Calculated properties

PBEsol gives orthorhombic lithium tetraselenophosphate in #31 an average volume per atom of 22.6 Å³ per atom.